formula, space group, system, functional, surface formation energy [J m-2]
K2AgVS4, Fddd, "(010) surface, 12.8 Å film", PET-MAD-S 1.6+D3(BJ) (machine-learned potential), 0.41
ZrTiAs2Te2(100), #44, 3.6 Å thick, SevenNet-l3i5 (machine-learned potential), 0.67